{"formula": "substitutional gallium (Ga_Al) near the interface in an amorphous Al2O3-on-InGa3Zn2O8 stack, both layers amorphous", "case": "0.3 Å into the amorphous Al2O3 from interface 2, at a site bonded to 4 O", "xc": "HISS", "remark": "one site in one model; a metastable level in HSE06; involves a charge at which the stack's own anions bond to each other; the same calculation in HSE06 missed its lab check", "transition level above valence band of amorphous InGa3Zn2O8 (+2/+1) [eV]": 1.96}